An O vacancy (charge +1; the missing O was bonded to 1 In, 2 Ga and 1 Zn; nearest metals Ga at 1.9 Å, Ga at 2.1 Å, In at 2.3 Å, Zn at 2.5 Å and Ga at 2.9 Å) in InGaZnO4 (amorphous, low density, 4.75 g/cm³) was studied in HSE06 (remark: not checked against measurements; a learned potential made the glass), where its energy relative to the average of the two neighboring charge states (positive if this form is never stable) equals 0.68 eV. An O vacancy (charge +1; the missing O was bonded to 3 Ga; nearest metals Ga at 1.2 Å, Ga at 1.8 Å, Ga at 3.3 Å, Ga at 3.6 Å and Ga at 3.6 Å) in non-crystalline In-Ga oxide of metal composition In:Ga = 1:5 was studied in HSE06 (remark: not checked against measurements; a learned potential made the glass), where its energy relative to the average of the two neighboring charge states (positive if this form is never stable) equals 0.56 eV. An O vacancy holding one H (charge 0; as H on metal; the missing O was bonded to 2 Ga and 1 Zn; nearest metals Ga at 1.7 Å, Zn at 1.9 Å, Ga at 1.9 Å, Ga at 2.9 Å and Zn at 3.5 Å) in amorphous oxide with a metal composition of In:Ga:Zn = 1:3:2 was studied in HSE06 (remark: not checked against measurements; a learned potential made the glass), where its energy relative to the average of the two neighboring charge states (positive if this form is never stable) equals 0.34 eV. An O vacancy (charge +1; the missing O was bonded to 1 In, 1 Ga and 1 Zn; nearest metals Ga at 1.9 Å, In at 2.1 Å, Zn at 2.1 Å, Zn at 3.4 Å and Ga at 3.5 Å) in amorphous In-Ga-Zn oxide (In:Ga:Zn = 1:2:1) was studied in HSE06 (remark: not checked against measurements; a learned potential made the glass), where its energy relative to the average of the two neighboring charge states (positive if this form is never stable) equals 0.81 eV. An O vacancy holding one H (charge 0; as H on metal; the missing O was bonded to 3 Ga; nearest metals Ga at 1.7 Å, Ga at 1.9 Å, Ga at 2.2 Å, Zn at 3.1 Å and Ga at 3.1 Å) in amorphous Ga-Zn oxide (Ga:Zn = 2:1) was studied in HSE06 (remark: not checked against measurements; a learned potential made the glass), where its energy relative to the average of the two neighboring charge states (positive if this form is never stable) equals 0.75 eV. Within HSE06, an O vacancy (charge +1; the missing O was bonded to 2 In and 2 Zn; nearest metals In at 1.8 Å, Zn at 2.0 Å, In at 2.6 Å, Zn at 3.0 Å and Zn at 3.0 Å) in non-crystalline In-Zn oxide of metal composition In:Zn = 1:2 (remark: not checked against measurements; a learned potential made the glass) is found to have an energy relative to the average of the two neighboring charge states (positive if this form is never stable) of 1.11 eV. Within HSE06, an O vacancy (charge +1; the missing O was bonded to 3 Ga; nearest metals Ga at 1.8 Å, Ga at 2.0 Å, Ga at 2.2 Å, Ga at 3.1 Å and Zn at 3.1 Å) in amorphous oxide with a metal composition of In:Ga:Zn = 1:4:1 (remark: not checked against measurements; a learned potential made the glass; it may ionize in a larger cell) is found to have an energy relative to the average of the two neighboring charge states (positive if this form is never stable) of 0.60 eV. An O vacancy holding one H (charge 0; as H on metal; the missing O was bonded to 2 In, 1 Ga and 1 Zn; nearest metals In at 1.9 Å, Zn at 2.0 Å, Ga at 2.6 Å, In at 2.6 Å and Zn at 3.0 Å) in amorphous In-Ga-Zn oxide (In:Ga:Zn = 1:3:6) was studied in HSE06 (remark: not checked against measurements; a learned potential made the glass), where its energy relative to the average of the two neighboring charge states (positive if this form is never stable) equals 1.38 eV. An O vacancy (charge +1; the missing O was bonded to 1 In and 2 Ga; nearest metals Ga at 1.8 Å, Ga at 2.0 Å, In at 2.3 Å, Ga at 3.4 Å and Zn at 3.6 Å) in amorphous In-Ga-Zn oxide (In:Ga:Zn = 2:3:1) was studied in HSE06 (remark: not checked against measurements; a learned potential made the glass), where its energy relative to the average of the two neighboring charge states (positive if this form is never stable) equals 1.07 eV. Within HSE06, an O vacancy (charge +1; the missing O was bonded to 1 In and 3 Zn; nearest metals In at 1.6 Å, Zn at 2.0 Å, Zn at 2.2 Å, Zn at 2.6 Å and Zn at 3.0 Å) in amorphous oxide with a metal composition of In:Ga:Zn = 5:1:6 (remark: not checked against measurements; a learned potential made the glass) is found to have an energy relative to the average of the two neighboring charge states (positive if this form is never stable) of 0.56 eV. An O vacancy holding one H (charge 0; as H on metal; the missing O was bonded to 3 Ga; nearest metals Ga at 1.8 Å, Ga at 1.9 Å, Ga at 2.8 Å, Ga at 2.9 Å and Zn at 3.4 Å) in non-crystalline Ga-Zn oxide of metal composition Ga:Zn = 5:1 was studied in HSE06 (remark: not checked against measurements; a learned potential made the glass; the structure isn't a minimum in HSE06), where its energy relative to the average of the two neighboring charge states (positive if this form is never stable) equals 1.78 eV. An O vacancy (charge +1; the missing O was bonded to 1 In, 1 Ga and 1 Zn; nearest metals Zn at 2.1 Å, In at 2.4 Å, Ga at 2.4 Å, Ga at 2.6 Å and Zn at 3.2 Å) in amorphous oxide with a metal composition of In:Ga:Zn = 3:2:1 was studied in HSE06 (remark: not checked against measurements; a learned potential made the glass), where its energy relative to the average of the two neighboring charge states (positive if this form is never stable) equals 1.59 eV. Within HSE06, an O vacancy (charge +1; the missing O was bonded to 1 Ga and 3 Zn; nearest metals Ga at 1.5 Å, Zn at 1.9 Å, Zn at 2.2 Å, Zn at 2.3 Å and Zn at 3.4 Å) in non-crystalline Ga-Zn oxide of metal composition Ga:Zn = 1:5 (remark: not checked against measurements; a learned potential made the glass) is found to have an energy relative to the average of the two neighboring charge states (positive if this form is never stable) of 0.65 eV. Within HSE06, an O vacancy (charge +1; the missing O was bonded to 1 In, 1 Ga and 1 Zn; nearest metals Ga at 1.7 Å, Zn at 2.0 Å, In at 2.1 Å, In at 3.3 Å and Zn at 3.4 Å) in amorphous oxide with a metal composition of In:Ga:Zn = 2:1:2 (remark: not checked against measurements; a learned potential made the glass; the structure isn't a minimum in HSE06) is found to have an energy relative to the average of the two neighboring charge states (positive if this form is never stable) of 1.64 eV. Within HSE06, an O vacancy (charge +1; the missing O was bonded to 4 In; nearest metals In at 2.1 Å, In at 2.2 Å, In at 2.5 Å, In at 2.6 Å and In at 3.6 Å) in amorphous In-Ga-Zn oxide (In:Ga:Zn = 3:1:1) (remark: not checked against measurements; a learned potential made the glass; the structure isn't a minimum in HSE06) is found to have an energy relative to the average of the two neighboring charge states (positive if this form is never stable) of 0.48 eV. Within HSE06, an O vacancy (charge +1; the missing O was bonded to 2 In and 2 Zn; nearest metals Zn at 1.8 Å, In at 2.2 Å, In at 2.5 Å, Zn at 2.6 Å and Ga at 3.3 Å) in amorphous In-Ga-Zn oxide (In:Ga:Zn = 1:1:2) (remark: not checked against measurements; a learned potential made the glass) is found to have an energy relative to the average of the two neighboring charge states (positive if this form is never stable) of 0.53 eV. Within HSE06, an O vacancy (charge +1; the missing O was bonded to 3 In and 1 Zn; nearest metals Zn at 1.9 Å, In at 2.1 Å, In at 2.2 Å, In at 2.8 Å and Zn at 3.0 Å) in amorphous oxide with a metal composition of In:Ga:Zn = 5:1:3 (remark: not checked against measurements; a learned potential made the glass; it may ionize in a larger cell) is found to have an energy relative to the average of the two neighboring charge states (positive if this form is never stable) of 0.72 eV. Within HSE06, an O vacancy (charge +1; the missing O was bonded to 1 In and 3 Zn; nearest metals Zn at 1.9 Å, Zn at 1.9 Å, Zn at 2.5 Å, In at 2.6 Å and In at 3.3 Å) in non-crystalline In-Zn oxide of metal composition In:Zn = 1:3 (remark: not checked against measurements; a learned potential made the glass; it may ionize in a larger cell) is found to have an energy relative to the average of the two neighboring charge states (positive if this form is never stable) of 1.14 eV. An O vacancy (charge +1; the missing O was bonded to 1 In and 2 Ga; nearest metals Ga at 1.7 Å, In at 2.1 Å, Ga at 2.5 Å, In at 3.1 Å and Ga at 3.6 Å) in amorphous In-Ga oxide (In:Ga = 1:2) was studied in HSE06 (remark: not checked against measurements; a learned potential made the glass), where its energy relative to the average of the two neighboring charge states (positive if this form is never stable) equals 0.64 eV. An O vacancy holding one H (charge 0; as H on metal; the missing O was bonded to 3 Ga; nearest metals Ga at 1.8 Å, Ga at 2.2 Å, Ga at 2.2 Å, Ga at 3.0 Å and Ga at 3.2 Å) in amorphous Ga2O3 was studied in HSE06 (remark: not checked against measurements; a learned potential made the glass), where its energy relative to the average of the two neighboring charge states (positive if this form is never stable) equals 0.71 eV. Within HSE06, an O vacancy (charge +1; the missing O was bonded to 2 In and 2 Zn; nearest metals In at 1.9 Å, Zn at 2.2 Å, In at 2.3 Å, Zn at 2.6 Å and In at 3.4 Å) in amorphous oxide with a metal composition of In:Ga:Zn = 4:2:3 (remark: not checked against measurements; a learned potential made the glass) is found to have an energy relative to the average of the two neighboring charge states (positive if this form is never stable) of 0.41 eV. Within HSE06, an O vacancy (charge +1; the missing O was bonded to 2 Ga and 1 Zn; nearest metals Ga at 1.7 Å, Ga at 1.9 Å, Zn at 2.6 Å, Zn at 2.8 Å and Ga at 3.3 Å) in non-crystalline Ga-Zn oxide of metal composition Ga:Zn = 1:1 (remark: not checked against measurements; a learned potential made the glass; it may ionize in a larger cell) is found to have an energy relative to the average of the two neighboring charge states (positive if this form is never stable) of 0.97 eV. An O vacancy (charge +1; the missing O was bonded to 2 In and 1 Ga; nearest metals In at 1.9 Å, Ga at 2.2 Å, In at 2.2 Å, Zn at 3.8 Å and In at 3.9 Å) in amorphous oxide with a metal composition of In:Ga:Zn = 2:1:1 was studied in HSE06 (remark: not checked against measurements; a learned potential made the glass), where its energy relative to the average of the two neighboring charge states (positive if this form is never stable) equals 0.75 eV. Within HSE06, an O vacancy (charge +1; the missing O was bonded to 3 In; nearest metals In at 2.3 Å, In at 2.4 Å, In at 2.8 Å, In at 3.0 Å and In at 3.2 Å) in non-crystalline In-Zn oxide of metal composition In:Zn = 5:1 (remark: not checked against measurements; a learned potential made the glass; it may ionize in a larger cell) is found to have an energy relative to the average of the two neighboring charge states (positive if this form is never stable) of 0.71 eV.